Q: What does PBE0 give for AlGa₄NP₄ [P1] (remark: doubtful: it includes the strain energy of another functional's geometry)?
A: The mixing energy relative to Al₅NP₄ and Ga₅NP₄ in the I4̄ structure is -7.505 meV atom⁻¹.

Task: estimate the DFT (LDA) result for Al3Ga2NP4 [P1] (remark: doubtful: it includes the strain energy of another functional's geometry).
Answer: mixing energy relative to Al₅NP₄ and Ga₅NP₄ in the I4̄ structure -22.04 meV atom⁻¹